Calculated properties

- YIrSi3(100) (I4mm, #107), 6.2 Å thick layer: r2SCAN meta-GGA surface energy γ 1.3 J/m²
- RuNi2Cu (P4/mmm), (110) surface, 5.4 Å film: MACE-MPA-0 (machine-learned potential) surface energy γ 2.1 J/m²
- Rh5Cu(110) (C2/m, #12), 6.8 Å thick layer: BEEF-vdW (remark: doubtful: it includes the strain energy of another functional's geometry) surface energy γ 2.3 J/m²
- Rb2VF2Cl4(110) (C2/m, #12), 16.8 Å thick layer: CHGNet 0.3.0+D3(BJ) (machine-learned potential) surface energy γ 0.2 J/m²